crystal & symmetry & theory & result \\
\hline
TlVO2(SO4)·3H2O & P21 & DFT-r2SCAN & ΔE_hull 1 meV/atom; cohesive energy 4.17 eV atom⁻¹; ρ_calc 3.74 g/cm^3; formation enthalpy with spin-orbit coupling -1.420 eV atom⁻¹ \\
RuMoNb3 & No. 63 & DFT-r2SCAN & ε1 at 633 nm 2.4; imaginary part of the dielectric constant at a wavelength of 633 nm 40 \\
Sc5CrRu6 & Immm & DFT-r2SCAN & Sc 3d contribution to N(EF) in states per eV per Sc atom 0.32; Cr 3d contribution to N(EF) in states per eV per Cr atom 1.10; Ru 4d contribution to N(EF) in states per eV per Ru atom 0.51 \\
Ni2GeS3 & Cc & DFT-r2SCAN & intraband plasma frequency 1.89 eV; square root of the mean-square Fermi velocity 1.90 ×10⁵ m/s; ρλ 28.6 ×10⁻¹⁶ Ω m²; smallest intraband plasma frequency 1.56 eV; maximum plasma frequency 2.17 eV; product of bulk resistivity and mean free path (ρ0λ) along the optimal axis 22.4 ×10⁻¹⁶ Ω m² \\
VTi2C3 & No. 71 & DFT-r2SCAN & ratio of absorption cross-section to particle volume for a small sphere suspended in water at wavelengths of 400 to 700 nm 9.5 μm²/μm³; ratio of absorption cross-section to particle volume for a small sphere suspended in water at wavelengths of 700 to 1350 nm 6.7 μm²/μm³ \\
Sc7C2Bi3 & Cmmm & DFT-r2SCAN & mean Sc Bader volume 12.5 Å^3; mean C Bader volume 17.8 Å^3; mean Bi Bader volume 40.4 Å^3 \\
SrTaTeO6 & P-31c & DFT-r2SCAN & E_f -2.34 eV atom⁻¹ \\
RhMg2Si & No. 194 & DFT-r2SCAN & bulk modulus B 100 GPa \\